Simulation summary

a-In–Ga–Zn–O with cation ratio In:Ga:Zn = 2:1:2, In atom (bonded to 5 O; to 6 O without the defect; 3.75 Å from the defect) at an O vacancy holding two H (charge 0; as two H on metals; the missing O was bonded to 2 In, 1 Ga and 1 Zn; nearest metals Zn at 1.9 Å, In at 2.2 Å, Ga at 2.3 Å, In at 2.6 Å and Zn at 3.1 Å)
functional: LAK on r²SCAN geometries
remark: such values missed their lab check, which had only other elements; a learned potential made the glass; includes a lasting rearrangement of the glass
quadrupole coupling constant C_Q of ¹¹⁵In: -334 MHz

β-Si₃N₄(0001) surface with 6.0 NH₂ groups and 6.0 NH groups per nm², etch step (*N)2SiF2 + HF(g) + MeOH(g) → (*N)SiF3 + *NH + CH3OH(g) (HF breaking the Si-N back bond, with MeOH as the proton's relay; once the site has reacted with 1 HF; the site also has a dative bond to *NH2), supercell cross-section 1.50 nm²
functional: transition-state theory on RPBE//r²SCAN+rVV10
remark: r2SCAN+rVV10 missed its lab check on barriers; a lower adsorbed state, with the proton already passed, may exist; a lower path may exist
log₁₀ of the surface reaction rate constant k (s⁻¹) from the adsorbed state at 25 °C: -18.5
log₁₀ of the surface reaction rate constant k (s⁻¹) from the adsorbed state at 250 °C: -5.6
log₁₀ of the surface reaction rate constant k (s⁻¹) from the adsorbed state at 600 °C: 1.3

gas-phase reaction SeCl(OEt) → SeCl + OEt
functional: CCSD(T)//PBE0-D3(BJ)
remark: not checked against measurements
bond-breaking enthalpy at 298 K: 235.0 kJ mol⁻¹

amorphous InGaZnO4 (cooled at 270 K/ps), O atom (bonded to 1 In and 2 Ga; 3.98 Å from the defect) at interstitial H (charge -1; as a hydroxyl; nearest metals Ga at 2.5 Å, Ga at 2.6 Å, Zn at 2.6 Å, In at 2.7 Å and Ga at 2.8 Å)
functional: LAK on r²SCAN geometries
remark: such values missed their lab check; a learned potential made the glass; it may ionize in a larger cell; metals trap two of the electrons, and in HSE06 such forms are almost never as stable as charge +1; includes a lasting rearrangement of the glass; the sign means little, as η is near 1
¹⁷O C_Q: -4.78 MHz

the gas-phase dissociative electron attachment e⁻ + AlCl2(SH) → AlCl(SH)⁻ + Cl
functional: ωB97M-V//ωB97X-D3(BJ)
remark: not checked against measurements
thermochemical threshold at 0 K: 2.82 eV

heavily doped InP (F-43m) with 1.56% substitution of In by Mg ([Mg] = 3.1×10²⁰ cm⁻³), neutral dopants in a periodic supercell, lattice constants fixed at the undoped r2SCAN+rVV10 values, without SOC
functional: LAK on r²SCAN geometries
remark: not checked against measurements
E_VBM − EF: 0.102 eV
energy difference between the conduction band edge and the Fermi level (Ec − EF): 1.715 eV

dissociation of adsorbed BH₃ into adsorbed BH₂ and H on F-precovered Ir(111) (7.8 F atoms per nm²), cell cross-section 1.03 nm^2
functional: r²SCAN+rVV10//rev-vdW-DF2
remark: not checked against measurements
ΔrE for separately adsorbed species: 0.18 eV

gas-phase dissociative ionization e⁻ + GaMe2Ph → GaMe2 + Ph⁺ + 2 e⁻
functional: B2GP-PLYP-D3(BJ)//ωB97X-D3(BJ)
remark: not checked against measurements
thermochemical threshold at 0 K: 11.98 eV

Sr-doped polar orthorhombic ZrO₂ (Pca2₁) with Sr on 3.12% of cation sites and charge-compensating vacancies on 1.56% of O sites, zero external stress, single Zr₃₁SrO₆₃ SQS cell, concerted ferroelectric switching via tetragonal geometry
functional: r²SCAN+rVV10
remark: this method missed its lab check; real films switch at far lower fields
intrinsic coercive field from max. dE/dP along the path, forward switching: 8.3 MV/cm
intrinsic Ec from the steepest slope of the path (backward): 4.5 MV/cm

a-In–Ga–Zn–O with cation ratio In:Ga:Zn = 10:1:1, O atom (bonded to 4 In; 2.63 Å from the defect) at an O vacancy holding two H (charge 0; as two H on metals; the missing O was bonded to 4 In; nearest metals In at 2.1 Å, In at 2.2 Å, In at 2.3 Å, In at 2.3 Å and In at 3.4 Å)
functional: r²SCAN
remark: not checked against measurements; a learned potential made the glass; with the core hole its sign may differ
initial-state ΔBE(O 1s) vs. the O mean in the defect-free film: 0.12 eV
ΔEB(O 1s, initial state) with respect to the same site in the defect-free cell: 0.12 eV

clean (110) surface of RuAl, surface Ru atom (bonded to 6 Al and 4 Ru, and to S and O of the adsorbate; 0.1 Å above the adsorbate-free surface's top heavy atom) beside reacted SOCl2 (split into OS (on Al and Ru) and 2 × Cl (on Al and Ru)), at a coverage of 1.00/nm²
functional: r²SCAN+rVV10
remark: other products may be lower
shortest Ru–Al bond: 2.52 Å
maximum bond distance r_max(Ru–Al): 2.71 Å
shortest Ru-Ru bond distance: 2.99 Å
maximum Ru–Ru bond length: 3.01 Å
bond length between surface Ru and adsorbate S: 2.26 Å
bond length between surface Ru and adsorbate O: 2.32 Å

the gas-phase dissociation RhO3 → RhO2 + O
functional: B2GP-PLYP-D3(BJ)//ωB97X-D3(BJ)
remark: not checked against measurements; the double hybrid and the other functionals disagree
bond dissociation energy (BDE) at 0 K: 1.71 eV

a-Al₂O₃ slab with 7.2 surface OH per nm², trimethylaluminium adsorbed on a full inhibitor layer of acetic acid (bound by AcOH + OH* → C2H3O2* + H2O; 5.4 per nm²), cell footprint 1.11 nm², gas pressure set to 10 Pa
functional: transition-state theory on HSE06-D3(BJ)//r²SCAN+rVV10
remark: not checked against measurements; one patch of a glass that a learned potential made; the reference layer relaxed to a lower form; the slab has a lower form; with estimated vibrations
base-10 logarithm of the equilibrium fractional coverage of the intact adsorbate at 250 °C, without reactions: -2.5

otherwise H-covered Ge(001)-2×1 under +1.5% in-plane strain, reaction Cl* + H* → HCl(g) (recombinative desorption; both atoms leave one Ge atom) with both atoms from the first of two neighbouring top atoms that aren't dimerised (GeH-Cl and GeH-H), periodic surface cell, 2.64 nm²
functional: rev-vdW-DF2//r²SCAN+rVV10
remark: not checked against measurements
E_rxn to fully separated products: 1.21 eV
E_rxn, adsorbed final state, no desorption: 1.01 eV
energy of desorption of the gaseous product: 0.20 eV

Ta(CH₂)(CH₃)₂Cl₂(a) → Ta(CH₃)₂Cl₂(a) + CH₂(a) at the Si-terminated TaSi₂(101̄2) surface
functional: optB88-vdW//rev-vdW-DF2
remark: this method puts whole depositions too far uphill; the surface itself rearranges
ΔrE for separately adsorbed species: -0.24 eV

the reaction Ta((CH3)3CN)(N(CH3)2)3(NH3)* → Ta((CH3)3CN)(N(CH3)2)3* + NH3* on N-terminated ε-TaN(10-11)
functional: r²SCAN+rVV10//rev-vdW-DF2
remark: this method puts whole depositions too far uphill
ΔrE for separately adsorbed species: -1.70 eV

amorphous InZnO_x (In/Zn = 2/1), In atom (bonded to 5 O at 2.06 to 2.30 Å), defect-free, melt-quenched sample 1
functional: r²SCAN with semicore states
remark: such values missed their lab check, which had only other elements; a learned potential made the glass
quadrupole coupling constant C_Q of ¹¹⁵In: 184 MHz

the sublimation 2 MoOF4(s) → Mo2F8O2(g), chain structure, space group P21/c, 8 formula units per primitive cell
functional: rev-vdW-DF2
remark: this method missed its lab check on differences between like compounds; probably too high, as the crystal has no thermal expansion or disorder
solid-to-vapor entropy change at 1 bar and 298 K: 194 J/(mol K)

Cr adatom on freestanding h-BN monolayer with a B vacancy, biaxially stretched by 6%
functional: rev-vdW-DF2 on r²SCAN+rVV10 geometries
remark: not checked against measurements; leaving the opening costs more
out-of-plane migration barrier through the layer from the landing site: 0.30 eV

otherwise H-covered Si(001)-2×1, reaction Ge2H6(g) → GeH3* + GeH3* (dissociative adsorption) at the two atoms of one dimer (bare Ge and bare Ge), 2.36 nm² cell
functional: transition-state theory on HSE06-D3(BJ)//r²SCAN+rVV10
remark: r2SCAN+rVV10 missed its lab check on barriers
log rate (base 10, s⁻¹ per free site) with the gas at 1 Torr as the initial state, at 400 °C: 2.2
log rate (base 10, s⁻¹ per free site) with the gas at 1 Torr as the initial state, at 600 °C: 2.0
log rate (base 10, s⁻¹ per free site) with the gas at 1 Torr as the initial state, at 800 °C: 2.0
log rate (base 10, s⁻¹ per free site) with the gas at 1 Torr as the initial state, at 1000 °C: 1.9
log10 k (s⁻¹) for barrier crossing from the adsorbed state, 400 °C: 8.4
log10 k (s⁻¹) for barrier crossing from the adsorbed state, 600 °C: 9.2

aqueous SiF3-SiH3, before any attack on the bond shown by the dash
functional: ωB97M-V/SMD//B3LYP-D4
Si–Si(leaving group) Wiberg bond index: 0.93
central Si atomic charge (IAO): 1.70 e
intrinsic atomic orbital (IAO) charge of the departing silicon: 0.36 e
energy of the highest occupied molecular orbital: -11.341 eV
orbital energy of the possibly diffuse LUMO: 0.839 eV

amorphous In-Ga-Zn oxide (In:Ga:Zn = 1:4:1), O atom (bonded to 3 Ga; 2.70 Å from the defect) at an O vacancy holding two H (charge 0; as two H on metals; the missing O was bonded to 1 In and 2 Ga; nearest metals Ga at 2.1 Å, Ga at 2.4 Å, In at 2.5 Å, Ga at 2.9 Å and Ga at 3.3 Å)
functional: r²SCAN
remark: not checked against measurements; a learned potential made the glass; with the core hole its sign may differ
initial-state ΔBE(O 1s) vs. the O mean in the defect-free film: 0.11 eV
ΔEB(O 1s, initial state) with respect to the same site in the defect-free cell: -0.43 eV

gas-phase dissociation SnCl4(thf)⁻ (in loosely held pieces) → SnCl3(thf) + Cl⁻, thf: tetrahydrofuran
functional: ωB97M-V//ωB97X-D3(BJ)
remark: not checked against measurements
fragmentation energy at 0 K: 2.05 eV

tetragonal (P42/nmc) ZrO2 with Y on 12.5% of the cation sites and compensating vacancies on 3.12% of the O sites, with the dopants clustered on neighbouring sites, fully relaxed Zr₂₈Y₄O₆₂ supercell
functional: DFT-LDA
remark: the same calculation in r2SCAN+rVV10 missed its lab check; the polar phase is strongly distorted
ΔE relative to the polar Pca2_1 phase: -47.7 meV per formula unit